First-principles data

Crystal, Space group, Theory, net magnetic moment μ [μ_B/atom], experiment
Co3Rh3Ga2B, P-62m, r2SCAN, 0.61, -
Na2CdO2, Pnma, r2SCAN, 0.00, -
CuSiB6, Pbca, HSEsol, 0.00, -
KRuP, P4/nmm, r2SCAN, 0.00, -
Mn3In, P63/mmc, r2SCAN, 0.99, "Mn3In (gamma-brass (D8_2) type, I-43m): saturation moment per atom = 0.038 μB (77 K)"
Tc3N2, P3m1, r2SCAN, 0.00, -
CaKrCl2, R-3m, r2SCAN+rVV10, 0.00, -
NaClO4, I-42m, r2SCAN, 0.00, -